With r²SCAN + spin-orbit coupling, we obtain for Ba(PF6)2 (space group #1) a spin splitting ΔEVB of 1 meV and a magnitude of the conduction-band spin splitting of 0.00 meV.
Calculations on ordered Hg0.5Cd0.5S (space group #62) with r²SCAN+rVV10 yield an EFG tensor eigenvalue Vzz for Cd of 10.9 ×10²¹ V/m² and a ηQ(Cd) of 0.29.
With HSE06, we obtain for Cu3Bi (space group #164) a theoretical fundamental gap including spin–orbit effects of 0.00 eV.
With r²SCAN shifted to the HSE06 gap, we obtain for CuAuGa2S4 (space group #82) a refractive index perpendicular to the c axis at 589 nm of 2.97 and a refractive index along the c axis at 589 nm of 2.86.
With r²SCAN, we obtain for Zr6NbZn5 (space group #71) a 4d orbital population per Zr atom (occupied states) of 3.4, an EF-referenced center of mass of the occupied Zr 4d partial DOS of -1.48 eV, a 4d orbital population per Nb atom (occupied states) of 4.6, an EF-referenced center of mass of the occupied Nb 4d partial DOS of -1.10 eV, a 3d orbital population per Zn atom (occupied states) of 9.9 and an EF-referenced center of mass of the occupied Zn 3d partial DOS of -7.07 eV.
Calculations on BaIn2SnBi2 (space group #26) with HSE06 yield a theoretical energy band gap of 0.00 eV.
With r²SCAN, we obtain for RbCr3S3 (space group #176) an electron density-of-states effective mass of 4.0 m0, a NC (300 K) of 2e+20 per cm³, an energy separation to the next conduction band of the same spin of 0.01 eV, an effective hole mass of 8.3 m0, a m*_DOS,h of 13 m0 and an effective DOS Nv (T = 300 K) of 1.1e+21 per cm³.
Calculations on Ba2RhAu (space group #11) with r²SCAN yield a compression modulus of 33 GPa.
Calculations on Rb4Al2S5 (space group #33) with r²SCAN+rVV10 yield a mean Bader charge on rubidium atoms of 0.81 e, a mean Bader charge on aluminum atoms of 2.34 e and a mean Bader charge on sulfur atoms of -1.59 e.
With r²SCAN, we obtain for Cu3SiO4 (space group #121) a Fermi-level density of states of 0.61 per eV per atom.
Calculations on ordered Sr0.75Ca0.25Si2 (space group #155) with r²SCAN yield a C_abs/V of a small sphere in water (400–700 nm) of 8.8 μm²/μm³ and a C_abs/V of a small sphere in water (700–1350 nm) of 1.5 μm²/μm³.
With r²SCAN, we obtain for Sr2Pt4ZnIn3 (space group #115) an unscreened free-carrier plasma energy ħω_p of 4.69 eV, a smallest principal Drude plasma energy ħω_p of 3.34 eV, a lowest plasmon energy ħω_pl of 10.82 eV, a quasi-static Q_LSPR (−ε1/ε2) at 633 nm of 0.77, a percentage of solar radiation absorbed by an opaque slab of 34 % and a luminous transmittance of a 10 nm thick film of 37 %.
With r²SCAN, we obtain for RbK2OF (space group #11) an electron m* at 9° relative to the c axis of 0.49 m0, an electron eff. mass (9° off the (100) normal) of 0.61 m0 and an electron m* (∥ b) of 0.65 m0.
With r²SCAN+rVV10, we obtain for Cs2NbSeBr5 (space group #107) a conduction-band effective mass of 1.80 m0.
Calculations on Mg2TiRh2 (space group Cmmm) with r²SCAN (remark: elastically unstable) yield a ρ of 5.85 g/cc.
Calculations on Zr2Cu2Ga (space group Immm) with r²SCAN yield a Fermi-level density of states of 0.75 per eV per atom.